crystal  system  method  remark  isotropic ⁶⁹Ga hyperfine coupling a [MHz]  axial ⁶⁹Ga hyperfine coupling b (A∥ = a + 2b) [MHz]
GaN  manganese incorporated on the gallium sublattice adjacent to zinc incorporated on the gallium sublattice, charge +1, spin 1, about Cs symmetry, nucleus: Ga with 4 N at 1.90 to 2.04 Å, 3.22 Å from the atom with the most spin, mean of 2 alike  DD-PBE0 on HSE06 geometries  the isotropic part lacks core polarization  23.0  1.85